DFT results

## subsurface N_i in Mo(100), 8 N adatoms per cell (10.1 nm⁻²), the most weakly bound one moved to its preferred site between 2.15 and 4.3 Å deep while the rest remain adsorbed
RPBE on rescaled rev-vdW-DF2 geometries results
remark: the same calculation in rev-vdW-DF2 missed its lab check on pure metals
energy relative to adsorbed N: 1.85 eV

## interstitially dissolved nitrogen just under the stepped (211) face of iridium, nitrogen overlayer of 9.6 atoms/nm² (7 per cell), most loosely bound atom at its most stable interstitial site within a depth of 2.15 Å, others left adsorbed
BEEF-vdW on rescaled rev-vdW-DF2 geometries results
remark: the same calculation in rev-vdW-DF2 missed its lab check on pure metals; reference state: metastable, as a structure with two adatoms bonded lies lower
energy relative to adsorbed N: 1.07 eV